When a Ga atom (with a share of the trapped electrons; neighbours O at 1.94, 1.95, 2.03 and 2.05 Å; nearest metal Ga at 2.47 Å; 2.64 Å from the defect) at interstitial H (charge -1; as a hydroxyl; nearest metals Zn at 2.4 Å, Zn at 2.5 Å, Ga at 2.6 Å, Zn at 2.7 Å and Ga at 2.9 Å) in amorphous Ga-Zn-O with Ga:Zn = 1:1 is calculated with LAK ΔSCF on r²SCAN geometries (remark: not checked against measurements; a learned potential made the glass; metals trap two of the electrons; without the cell's charged background, about 0.2 eV higher per unit of positive charge), the core-level Ga 2p binding-energy shift (relative to its element's mean in the defect-free film) is -0.41 eV.
We ran PBEsol ΔSCF on HSE06 geometries on an In atom (bonded to 5 O at 2.06 to 2.22 Å; 3.3 Å from the defect's centre; 1.3 Å into the amorphous InGaZnO4 from the interface) at an O vacancy with added S (charge +2; 0.7 Å into the amorphous InGaZnO4 from the interface) in a stack of a-Al2O3 on a-InGaZnO4 (remark: atoms' shifts narrowly missed their lab check; one small model of the interface; includes a wider rearrangement of the stack; atoms move off their sites) and found that its core-level In 3d binding-energy shift (relative to the mean line inside the amorphous InGaZnO4 without the defect) is 0.73 eV, its initial-state part of the In 3d shift (relative to the mean line inside the amorphous InGaZnO4 without the defect) is 0.68 eV and its final-state (screening) part of the In 3d shift (relative to the mean line inside the amorphous InGaZnO4 without the defect) is 0.05 eV.
When a Si atom (bonded to 2 H and 2 I) of intact adsorbed SiH2I2 on clean GaN(10-10) surface (coverage 1.01 per nm²) is calculated with r²SCAN ΔSCF on r²SCAN+rVV10 geometries (remark: its lab check passed, but had no case like this; at best metastable, as a reacted form is lower; less sure, as electrons probably drifted into a level that the hole pulls down), the core-level Si 2p3/2 binding energy (from the vacuum level of the adsorbate-free surface, calibrated to one measured line) is 107.53 eV.
We ran LAK on r²SCAN geometries on Pb-doped 4H-SiC (P6₃mc, 1.3×10²¹ cm⁻³, 2.78% of Si sites substituted) (periodic array of neutral dopants, site beside 4 C (hexagonal), at the undoped r2SCAN lattice, site symmetry 3m, no spin-orbit coupling) (remark: not checked against measurements; another form is close in energy, and other methods may prefer it) and found that its shift on doping of the lowest level into which the conduction band edge splits is 0.008 eV, its spectral weight of the lowest level into which the conduction band edge splits is 82 %, its shift on doping of the second-lowest level into which the conduction band edge splits is 0.217 eV and its spectral weight of the second-lowest level into which the conduction band edge splits is 15 %.
We ran PBE0-D3(BJ)//ωB97X-D3(BJ) on the gas-phase dissociation SePhCl → SePh + Cl (remark: not checked against measurements) and found that its bond dissociation energy at 0 K is 2.50 eV.
When the reaction AlCl3(g) → AlCl2* + Cl* (dissociative adsorption; the two halves go to the two atoms of one dimer) at whichever two nearby dimer atoms give the lowest path (bare Ge and bare Ge) on 2×1-reconstructed clean Ge(001) (2.56 nm² cell) is calculated with r²SCAN+rVV10, the length of the new Al-Ge bond in the product is 2.40 Å and the length of the new Cl-Ge bond in the product is 2.20 Å.
We ran rev-vdW-DF2 on the band of the Mo-O stretch of O bonded to Mo (one mode per cell) at the reacting site before the step O-MoF5* + H2O → O-MoF4(OH)* + HF (earlier: MoF6 binds at O-H and loses F as HF) on hydroxylated monoclinic HfO2(-111), with 2.3 terminal OH and 2.3 bridging OH per nm² (1.3 nm² cell) (remark: such values missed their lab check in r2SCAN+rVV10; other bonds also changed, which the equation doesn't show) and found that its harmonic wavenumber is 996 cm-1.
When the band of the O-H stretch of hydrogen-bonded OH bonded to Si (one mode per cell) at the reacting site after the step O-SiMe3* + AlMe2(OiPr) → O-AlMe(OiPr)* + SiMe4 (earlier: SiMe3(NMe2) binds at O-H and loses NMe2 as HNMe2) on hydroxylated (101) face of α-cristobalite SiO2 with 4.9 OH nm⁻² present as single silanols (1.6 nm² cell) is calculated with r²SCAN+rVV10 (remark: the product may have lower forms), the mean length of the stretching bonds is 1.009 Å, the Cartesian force constant between the bond's two atoms (along the bond) is 30.0 eV/Å² and the hydrogen-bond length from H to O is 1.59 Å.
We ran r²SCAN on HSE06 geometries on a C dopant on an O site next to a Si dopant on an Al site (CO–SiAl) in α-Al2O3 (charge +2, spin 1/2, about C1 symmetry, nucleus: Al with 6 O at 1.83 to 2.01 Å, 2.95 Å from the atom with the most spin) (remark: the isotropic part lacks core polarization) and found that its isotropic ²⁷Al hyperfine coupling a is 16.7 MHz and its axial ²⁷Al hyperfine coupling b (A∥ = a + 2b) is 1.66 MHz.
When a rearranged form of bare C54-TiSi2(001), after adsorbing 11.5 Br per nm² (1.57 nm² cell) is calculated with r²SCAN+rVV10 (remark: a rebuilt layer, which a real surface needn't reach), the mean Bader charge before the modification (surface Ti bonded to 1 Br of the added atoms) is 1.26 e, the mean Bader charge after the modification (surface Ti bonded to 1 Br of the added atoms) is 1.33 e, the mean length of the intact back bonds to Si before the modification (surface Ti bonded to 1 Br of the added atoms) is 2.653 Å and the mean length of the intact back bonds to Si after the modification (surface Ti bonded to 1 Br of the added atoms) is 2.682 Å.
We ran harmonic transition-state theory on r²SCAN+rVV10//rev-vdW-DF2 on Ir(CH2CHCH2)(CO)3* → Ir(CH2CHCH)(CO)3* + H* on Ir(111) already carrying 5.6 × 10¹⁴ CO/cm² (1.61 nm² cell) (remark: the same calculation in rev-vdW-DF2 missed its lab check on clean surfaces' barriers; the barrier may be far too high, as the path may not begin at the reactant's lowest pose; may be too fast, as any rise to the separated fragments isn't counted) and found that its log10 of the reaction probability per collision from the gas (300 °C, if the layer doesn't block it) is 0.0.
When solid Zr(C16H29Si)(C7H7) (C16H29Si has SMILES Cc1c(C(C)C)c(C(C)C)c(C)[c-]1[Si](C)(C)C, C7H7 has SMILES C1=CC=C[CH-]C=C1) (molecular crystal, space group Cmce, 4 formula units per primitive cell) is calculated with r²SCAN-D4//rev-vdW-DF2 (remark: the same calculation in rev-vdW-DF2 missed its lab check on differences between like compounds), the static sublimation energy (no vibrations) is 121.1 kJ/mol, the sublimation enthalpy at 298 K (estimated as the static energy minus 2RT) is 116.2 kJ/mol and the D4 dispersion part of the static sublimation energy is 85.2 kJ/mol.
We ran r²SCAN+rVV10 on FE Hf0.5Zr0.5O2(111) (Pca2_1) between (111)-oriented iridium plates with no voltage across them (6 cation planes thick, ordered alloy, fcc Ir strained to fit the film, abrupt single-domain model, polarization counted from cubic fluorite, with 1 O removed for each outermost cation at its top interface, polarized away from the top interface, at the interface that the polarization points toward) (remark: not checked against measurements) and found that its areal density of contacts from the film's O to the electrode's Ir is 6.6 per nm², its shortest length of contacts from the film's O to the electrode's Ir is 2.03 Å, its mean length of contacts from the film's O to the electrode's Ir is 2.09 Å, its areal density of contacts from the film's Zr to the electrode's Ir is 15.5 per nm², its shortest length of contacts from the film's Zr to the electrode's Ir is 2.86 Å and its mean length of contacts from the film's Zr to the electrode's Ir is 3.29 Å.
When an O atom (bonded to 4 Zn; 2.86 Å from the defect) at interstitial H (charge -1; as H on metal; nearest metals Zn at 1.7 Å, Zn at 1.8 Å, Zn at 2.8 Å, Zn at 3.3 Å and Zn at 3.4 Å) in amorphous Ga-Zn oxide (Ga:Zn = 1:5) is calculated with HSE06 on r²SCAN geometries (remark: such values missed their lab check; a learned potential made the glass; usually not the lowest form at this charge), the quadrupole coupling C_Q of ¹⁷O is 2.38 MHz.
When Ir in an interstitial position (Ir_i) in 4H-SiC (4H polytype, charge +1) is calculated with r²SCAN (remark: such values missed their lab check; the frozen core may make Si's shifts 10 to 20% too large), the initial-state Si 2p binding-energy shift from the perfect crystal (mean over 2 atoms 2.2 Å from the defect's centre) is 0.65 eV, the initial-state Si 2p binding-energy shift from the perfect crystal (one atom 2.5 Å from the defect's centre, the lower in value of 2 sorts there) is 0.23 eV, the initial-state Si 2p binding-energy shift from the perfect crystal (one atom 2.5 Å from the defect's centre, the higher in value of 2 sorts there) is 0.88 eV, the initial-state Si 2p binding-energy shift from the perfect crystal (mean over 2 atoms 2.7 Å from the defect's centre) is 0.49 eV and the initial-state Si 2p binding-energy shift from the perfect crystal (one atom 3.3 Å from the defect's centre) is 0.60 eV.
We ran harmonic transition-state theory on r²SCAN+rVV10//rev-vdW-DF2 on the reaction TiCpCl3* → Ti(cyclo[CCHCHCHCH])Cl3* + H* on Al-terminated γ-TiAl(110) precovered with 7.3 Cl per nm² (1.37 nm² cell) (remark: the same calculation in rev-vdW-DF2 missed its lab check on clean surfaces' barriers; the surface itself rearranges; the energy of spin polarization is rev-vdW-DF2's; counts from the reactant's rearranged layer; the top may be too high, as its layer is in a higher form than the reactant's; the search may have missed a lower arrangement of the layer; may include a further rebuilding of the surface; the layer is metastable; any barrier to entering the layer is left out; the slab's lower magnetic state isn't used; may be too fast, as any rise to the separated fragments isn't counted) and found that its log10 of the reaction probability per collision from the gas (300 °C, if the layer doesn't block it) is -5.6.
We ran transition-state theory on RPBE with r²SCAN+rVV10's prefactor on a single Co adatom on 1.5% biaxially tensile-strained Cu(110) (remark: not checked against measurements; the adatom is metastable, as it's lower once it enters or rearranges the surface) and found that its rate per path of hopping in the easiest direction (25 °C) is 1.8e+07 s⁻¹, its rate per path of hopping in the easiest direction (100 °C) is 2e+08 s⁻¹, its rate per path of hopping in the easiest direction (250 °C) is 3e+09 s⁻¹ and its rate per path of hopping in the easiest direction (400 °C) is 1.3e+10 s⁻¹.
When a Ge dopant on an Al site next to a Hf dopant on an Al site (GeAl–HfAl) in wurtzite AlN (charge +1, spin 1/2, about C1 symmetry, nucleus: N with 3 Al at 1.89 to 1.91 Å and 1 Ge at 1.92 Å, 1.92 Å from the atom with the most spin) is calculated with r²SCAN on HSE06 geometries (remark: this charge is never the stable one), the quadrupole coupling eQVzz/h of ¹⁴N is 1.76 MHz and the net spin on the atom (in its Voronoi cell) is 0.086 electrons.
We ran HSE06 ΔSCF on r²SCAN+rVV10 geometries on a C atom (bonded to 3 H and O) of intact adsorbed MeOH on bare zinc-blende ZnS(110) (coverage 0.82 per nm²) (remark: not checked against measurements) and found that its core-level C 1s binding-energy shift (relative to C bonded to 3 H and O in gaseous MeOH) is -0.40 eV.
We ran LAK on r²SCAN geometries on an O atom (bonded to 2 In and 2 Zn at 2.01 to 2.09 Å) in amorphous In-Zn-O with In:Zn = 5:1 (defect-free, quenched sample 3) (remark: such values missed their lab check; a learned potential made the glass) and found that its quadrupole coupling C_Q of ¹⁷O is 2.92 MHz.
When a Ga atom (bonded to 5 O; 3.82 Å from the defect) at an O vacancy holding one H (charge -1; as H on metal; the missing O was bonded to 1 In and 2 Ga; nearest metals Ga at 1.9 Å, In at 2.0 Å, Ga at 2.5 Å, Zn at 2.7 Å and In at 3.1 Å) in amorphous multicomponent oxide with In, Ga and Zn cations in a mole ratio of 1:2:1 is calculated with r²SCAN (remark: not checked against measurements; a learned potential made the glass; metals trap two of the electrons, and in HSE06 such forms are almost never as stable as charge +1; includes a lasting rearrangement of the glass; without the cell's charged background, about 0.2 eV higher per unit of positive charge; with the core hole its sign may differ), the initial-state Ga 1s binding-energy shift (relative to its element's mean in the defect-free film) is 0.01 eV and the initial-state Ga 1s binding-energy shift (relative to the same atom without the defect) is -0.08 eV.
We ran HSE on an Al dopant on a Ti site next to a N dopant on an O site (AlTi–NO) in anatase TiO2 (charge +1, spin 1/2, about Cs symmetry, nucleus: O with 1 N at 1.33 Å and 2 Ti at 2.02 to 2.16 Å, 1.33 Å from the atom with the most spin) and found that its principal ¹⁷O hyperfine value (smallest in size) is 17.8 MHz, its principal ¹⁷O hyperfine value (middle in size) is 23.1 MHz, its principal ¹⁷O hyperfine value (largest in size) is -138 MHz and its core-polarization part of the isotropic ¹⁷O hyperfine coupling is 44.3 MHz.
We ran a collision-limit estimate on ωB97M(2)//PBE0-D3(BJ) on the gas-phase reaction Mn(Me-amd)2 → Mn(Me-amd) + Me-amd (Me-amd: N,N'-dimethylacetamidinato) (remark: not checked against measurements) and found that its log10 of an upper bound on the high-pressure rate constant in s⁻¹ (200 °C) is -21.6, its log10 of an upper bound on the high-pressure rate constant in s⁻¹ (300 °C) is -14.2 and its log10 of an upper bound on the high-pressure rate constant in s⁻¹ (400 °C) is -9.1.
We ran optB88-vdW//rev-vdW-DF2 on the reaction Ru(dmbd)(CO)3* → Ru(CH3C(CH)C(CH2)CH3)(CO)3* + H* on Ru(10-15) precovered with 1.2 dmbd per nm² (1.69 nm² cell, dmbd: 2,3-dimethylbutadiene) (remark: the same calculation in rev-vdW-DF2 missed its lab check on clean surfaces' barriers; an adsorbed state may be short-lived) and found that its activation barrier from the adsorbed reactant is 0.81 eV.
We ran harmonic transition-state theory on r²SCAN+rVV10//rev-vdW-DF2 on cyclo[CH2CH2CHCHCH2CHCHCH]* + O* → cyclo[CCHCH2CH2CHCHCH2CH]* + OH* on Pt(111) (remark: the same calculation in rev-vdW-DF2 missed its lab check on barriers) and found that its log10 of the forward rate constant in s⁻¹ (200 °C, per site at unit coverages) is -3.3, its log10 of the forward rate constant in s⁻¹ (300 °C, per site at unit coverages) is -0.4, its log10 of the forward rate constant in s⁻¹ (400 °C, per site at unit coverages) is 1.6 and its log10 of the backward rate constant in s⁻¹ (300 °C, per site at unit coverages) is -0.3.
When an O atom (bonded to 3 Al at 1.80 to 1.85 Å; 4.0 Å from the defect's centre; 2.8 Å into the amorphous Al2O3 from the interface) at an O vacancy (charge +2; 0.5 Å into the amorphous Al2O3 from the interface) in a stack of a-ZrO2 on a-Al2O3 is calculated with HSE06 ΔSCF (remark: atoms' shifts narrowly missed their lab check; one small model of the interface; includes a wider rearrangement of the stack; includes this model's interface dipole; not converged with the cell's size), the core-level O 1s binding-energy shift (relative to the mean line inside the amorphous ZrO2 without the defect) is 1.20 eV.
We ran HISS on a V_Si-4H complex near the Si4O5N2/Si(001) interface (1.0 Å into the Si from interface 1) (remark: one site in one model; shallow levels aren't counted) and found that its stable charge across the gap of Si is 0.00 e.
We ran RPBE on indium at the coincidence-lattice interface of ruthenium (0001) with the titanium-terminated (111) face of TiN (one solute atom per 1.01 nm², matched at 16:13 surface cells, rotated by 13.9°, TiN strained by 0.3% and 0.3%) (remark: not checked against measurements; an idealized interface, with no sites tried inside the TiN) and found that its segregation energy from a substitutional site in bulk Ru (negative if bound) (most stable site) is -0.71 eV.
When PtAl2 (Fm-3m) (fluorite-type structure, under a constant hydrostatic pressure of 8 GPa, in tension along [100], other stresses relaxed, stress and strain counted from the hydrostatic state) is calculated with RPBE (remark: not checked against measurements; in r2SCAN an instability sets in before the peak), the ideal tensile strength (first peak of the true stress) is 40.5 GPa and the engineering tensile strain at the peak stress is 55 %.
When HfO2 with the monoclinic P21/c structure, Sc acceptors on 12.5% of the cation sublattice, O-site vacancies (3.12%) providing charge compensation (clamped to the polar phase's (001) plane at 0% biaxial strain, in its own lowest orientation, one quasi-random Hf28Sc4O62 cell) is calculated with r²SCAN+rVV10, the effective coordination number of Sc is 6.1, the mean bond length of Sc is 2.118 Å, the effective coordination number of Hf is 6.6, the mean bond length of Hf is 2.117 Å, the effective coordination number of O is 3.4 and the mean bond length of O is 2.118 Å.
When an In atom (bonded to 6 O at 2.11 to 2.47 Å) in amorphous multicomponent oxide with In, Ga and Zn cations in a mole ratio of 3:1:1 (defect-free, quenched sample 6) is calculated with LAK on r²SCAN geometries (remark: such values missed their lab check, which had only other elements; a learned potential made the glass; the sign means little, as η is near 1), the quadrupole coupling C_Q of ¹¹⁵In is 170 MHz.
We ran LAK on r²SCAN geometries on a Zn atom (bonded to 4 O; 3.83 Å from the defect) at interstitial H (charge -1; as H on metal; nearest metals In at 1.9 Å, In at 2.0 Å, In at 3.0 Å, Zn at 3.5 Å and Zn at 3.6 Å) in amorphous multicomponent oxide with In, Ga and Zn cations in a mole ratio of 2:1:3 (remark: such values missed their lab check; a learned potential made the glass; usually not the lowest form at this charge; includes a lasting rearrangement of the glass) and found that its quadrupole coupling C_Q of ⁶⁷Zn is 40.6 MHz.